* NaTa2Si2O8(PO4) (Cc): r2SCAN O 2p orbital occupancy per atom 5.0, centre of gravity of the occupied O 2p states with respect to the top of the valence band -2.78 eV
* orthorhombic Cd2PdO4 (Pbam, orthorhombic): r2SCAN Cd 4d orbital occupancy per atom 9.9, centre of gravity of the occupied Cd 4d states with respect to the top of the valence band -7.19 eV, Pd 4d orbital occupancy per atom 7.9, centre of gravity of the occupied Pd 4d states with respect to the top of the valence band -3.91 eV, O 2p orbital occupancy per atom 5.1, centre of gravity of the occupied O 2p states with respect to the top of the valence band -3.15 eV
* RbAcSiSe4 (P21/m): r2SCAN+rVV10 Se 4p orbital occupancy per atom 4.6, centre of gravity of the occupied Se 4p states with respect to the top of the valence band -1.80 eV
* monoclinic CuZnP2O7 (P21/c, monoclinic): r2SCAN+U Cu 3d orbital occupancy per atom 9.2, centre of gravity of the occupied Cu 3d states with respect to the top of the valence band -3.13 eV, Zn 3d orbital occupancy per atom 10, centre of gravity of the occupied Zn 3d states with respect to the top of the valence band -3.84 eV, P 3p orbital occupancy per atom 1.1, centre of gravity of the occupied P 3p states with respect to the top of the valence band -5.66 eV
* orthorhombic Sr3ZnGa2 (Cmmm, orthorhombic): r2SCAN Zn 3d orbital occupancy per atom 10, Zn 3d-band center vs. EF (occupied states) -7.22 eV, Ga 4s orbital occupancy per atom 1.7, Ga 4s-band center vs. EF (occupied states) -5.68 eV, Ga 4p orbital occupancy per atom 2.8, Ga 4p-band center vs. EF (occupied states) -1.09 eV
* tetragonal CrZrSnO6 (P42nm, tetragonal): r2SCAN+U Cr 3d orbital occupancy per atom 3.9, centre of gravity of the occupied Cr 3d states with respect to the top of the valence band -2.83 eV, Zr 4d orbital occupancy per atom 1.7, centre of gravity of the occupied Zr 4d states with respect to the top of the valence band -3.50 eV, Sn 5s orbital occupancy per atom 0.6, centre of gravity of the occupied Sn 5s states with respect to the top of the valence band -6.70 eV
* CaBiVO5 (Pbca): r2SCAN O 2p orbital occupancy per atom 5.0, centre of gravity of the occupied O 2p states with respect to the top of the valence band -1.97 eV
* monoclinic C6H11NO (C2/c, monoclinic): r2SCAN+rVV10 C 2p orbital occupancy per atom 2.9, centre of gravity of the occupied C 2p states with respect to the top of the valence band -4.43 eV, H 1s orbital occupancy per atom 0.7, centre of gravity of the occupied H 1s states with respect to the top of the valence band -4.68 eV, O 2p orbital occupancy per atom 4.7, centre of gravity of the occupied O 2p states with respect to the top of the valence band -2.57 eV
* cubic Sr4MnSn3O12 (Im-3m, cubic): r2SCAN+U Mn 3d orbital occupancy per atom 4.8, centre of gravity of the occupied Mn 3d states with respect to the top of the valence band -3.80 eV, Sn 5s orbital occupancy per atom 0.5, centre of gravity of the occupied Sn 5s states with respect to the top of the valence band -7.18 eV, Sn 5p orbital occupancy per atom 0.9, centre of gravity of the occupied Sn 5p states with respect to the top of the valence band -4.35 eV
* trigonal K2VS2F (P-3m1, trigonal): r2SCAN F 2p orbital occupancy per atom 5.8, centre of gravity of the occupied F 2p states with respect to the top of the valence band -4.94 eV
* cubic Eu2Ti2O7 (Fd-3m, cubic): r2SCAN O 2p orbital occupancy per atom 4.9, centre of gravity of the occupied O 2p states with respect to the top of the valence band -2.60 eV
* monoclinic BaMn2FeSi2O9 (C2, monoclinic): r2SCAN+U Si 3p orbital occupancy per atom 0.9, centre of gravity of the occupied Si 3p states with respect to the top of the valence band -5.61 eV, O 2p orbital occupancy per atom 5.2, centre of gravity of the occupied O 2p states with respect to the top of the valence band -3.83 eV
* trigonal CsPbGaF6 (P312, trigonal): r2SCAN Ga 4s orbital occupancy per atom 0.4, centre of gravity of the occupied Ga 4s states with respect to the top of the valence band -5.56 eV, Ga 4p orbital occupancy per atom 0.6, centre of gravity of the occupied Ga 4p states with respect to the top of the valence band -3.77 eV, F 2p orbital occupancy per atom 5.6, centre of gravity of the occupied F 2p states with respect to the top of the valence band -2.39 eV
* triclinic C9H10N2S (P-1, triclinic): r2SCAN+rVV10 C 2p orbital occupancy per atom 2.8, centre of gravity of the occupied C 2p states with respect to the top of the valence band -5.35 eV, H 1s orbital occupancy per atom 0.7, centre of gravity of the occupied H 1s states with respect to the top of the valence band -5.86 eV, N 2p orbital occupancy per atom 3.4, centre of gravity of the occupied N 2p states with respect to the top of the valence band -4.95 eV
* orthorhombic Ti6IrZn5 (Cmmm, orthorhombic): r2SCAN Ti 3d orbital occupancy per atom 3.1, Ti 3d-band center vs. EF (occupied states) -1.87 eV, Ir 5d orbital occupancy per atom 8.0, Ir 5d-band center vs. EF (occupied states) -3.87 eV, Zn 3d orbital occupancy per atom 9.9, Zn 3d-band center vs. EF (occupied states) -7.62 eV
* monoclinic Zr2Pt4Zn3 (C2/m, monoclinic): r2SCAN Zr 4d orbital occupancy per atom 3.3, Zr 4d-band center vs. EF (occupied states) -3.35 eV, Pt 5d orbital occupancy per atom 9.0, Pt 5d-band center vs. EF (occupied states) -3.96 eV, Zn 3d orbital occupancy per atom 9.9, Zn 3d-band center vs. EF (occupied states) -7.82 eV
* orthorhombic Y3Zn9Sn2 (Immm, orthorhombic): r2SCAN Sn 5p orbital occupancy per atom 3.7, Sn 5p-band center vs. EF (occupied states) -3.18 eV
* triclinic C15H8Br2N2 (P-1, triclinic): r2SCAN+rVV10 Br 4p orbital occupancy per atom 5.0, centre of gravity of the occupied Br 4p states with respect to the top of the valence band -2.50 eV
* tetragonal CuAu5Bi4 (I4, tetragonal): r2SCAN Bi 6p orbital occupancy per atom 3.2, Bi 6p-band center vs. EF (occupied states) -3.34 eV
* TaV2Ru (F-43m): r2SCAN Ta 5d orbital occupancy per atom 4.0, Ta 5d-band center vs. EF (occupied states) -2.56 eV, V 3d orbital occupancy per atom 3.9, V 3d-band center vs. EF (occupied states) -1.58 eV, Ru 4d orbital occupancy per atom 7.2, Ru 4d-band center vs. EF (occupied states) -3.21 eV
* monoclinic AcPuN2Br (P21/m, monoclinic): r2SCAN Ac 6d orbital occupancy per atom 1.4, centre of gravity of the occupied Ac 6d states with respect to the top of the valence band -2.99 eV, Ac 5f orbital occupancy per atom 0.4, centre of gravity of the occupied Ac 5f states with respect to the top of the valence band -2.70 eV, Pu 6d orbital occupancy per atom 1.7, centre of gravity of the occupied Pu 6d states with respect to the top of the valence band -3.08 eV
* monoclinic C11H9F2NO3 (P21, monoclinic): r2SCAN+rVV10 C 2p orbital occupancy per atom 2.6, centre of gravity of the occupied C 2p states with respect to the top of the valence band -4.69 eV, H 1s orbital occupancy per atom 0.6, centre of gravity of the occupied H 1s states with respect to the top of the valence band -5.16 eV, O 2p orbital occupancy per atom 4.7, centre of gravity of the occupied O 2p states with respect to the top of the valence band -3.21 eV
* trigonal Ba3MnNb2O9 (P-3m1, trigonal): r2SCAN+U O 2p orbital occupancy per atom 5.1, centre of gravity of the occupied O 2p states with respect to the top of the valence band -3.24 eV
* Zr5MnBi3 (P-62m): r2SCAN Zr 4d orbital occupancy per atom 3.3, Zr 4d-band center vs. EF (occupied states) -1.85 eV, Mn 3d orbital occupancy per atom 5.6, Mn 3d-band center vs. EF (occupied states) -2.75 eV, Bi 6s orbital occupancy per atom 1.6, Bi 6s-band center vs. EF (occupied states) -11.82 eV
* tetragonal YPdSi3 (I4mm, tetragonal): r2SCAN Y 4d orbital occupancy per atom 2.1, Y 4d-band center vs. EF (occupied states) -3.38 eV, Pd 4d orbital occupancy per atom 9.2, Pd 4d-band center vs. EF (occupied states) -4.97 eV, Si 3p orbital occupancy per atom 2.8, Si 3p-band center vs. EF (occupied states) -4.45 eV
* trigonal RbKMnCl6 (P312, trigonal): r2SCAN+U+rVV10 Rb 4p orbital occupancy per atom 6.0, centre of gravity of the occupied Rb 4p states with respect to the top of the valence band -8.76 eV, K 3p orbital occupancy per atom 6.0, centre of gravity of the occupied K 3p states with respect to the top of the valence band -11.11 eV, Mn 3d orbital occupancy per atom 5.0, centre of gravity of the occupied Mn 3d states with respect to the top of the valence band -3.79 eV
* monoclinic Na2Pb3HfS6 (C2/m, monoclinic): r2SCAN Pb 6s orbital occupancy per atom 1.9, centre of gravity of the occupied Pb 6s states with respect to the top of the valence band -7.26 eV, Pb 6p orbital occupancy per atom 1.5, Hf 5d orbital occupancy per atom 2.5, S 3p orbital occupancy per atom 4.8, centre of gravity of the occupied S 3p states with respect to the top of the valence band -2.62 eV
* K2TcN3 (Cmcm): r2SCAN K 3p orbital occupancy per atom 6.0, centre of gravity of the occupied K 3p states with respect to the top of the valence band -13.23 eV, Tc 4d orbital occupancy per atom 4.6, centre of gravity of the occupied Tc 4d states with respect to the top of the valence band -4.22 eV, N 2p orbital occupancy per atom 4.1, centre of gravity of the occupied N 2p states with respect to the top of the valence band -2.16 eV
* hexagonal TbPtP (P-6m2, hexagonal): r2SCAN Tb 5d orbital occupancy per atom 2.1, Tb 5d-band center vs. EF (occupied states) -3.18 eV, Pt 5d orbital occupancy per atom 8.9, Pt 5d-band center vs. EF (occupied states) -4.01 eV, P 3p orbital occupancy per atom 3.8, P 3p-band center vs. EF (occupied states) -4.10 eV
* monoclinic CeUO5 (C2/c, monoclinic): r2SCAN U 5f orbital occupancy per atom 2.4, centre of gravity of the occupied U 5f states with respect to the top of the valence band -1.95 eV, O 2p orbital occupancy per atom 4.5, centre of gravity of the occupied O 2p states with respect to the top of the valence band -2.10 eV
* monoclinic Ca2Ag2USe6 (C2/m, monoclinic): r2SCAN+rVV10 Ag 4d orbital occupancy per atom 9.8, centre of gravity of the occupied Ag 4d states with respect to the top of the valence band -3.70 eV, U 6d orbital occupancy per atom 2.9, U 5f orbital occupancy per atom 2.8, centre of gravity of the occupied U 5f states with respect to the top of the valence band -1.34 eV, Se 4p orbital occupancy per atom 4.7
* Y5Pt2As (I4/mcm): r2SCAN Y 4d orbital occupancy per atom 2.0, Y 4d-band center vs. EF (occupied states) -2.18 eV, Pt 5d orbital occupancy per atom 8.9, Pt 5d-band center vs. EF (occupied states) -3.77 eV, As 4s orbital occupancy per atom 1.6, As 4s-band center vs. EF (occupied states) -11.10 eV